DFT results

r2SCAN meta-GGA predicts that BaPt2AlSn (space group P21/m) has a DOS at E_F with SOC of 0.59 per eV per atom.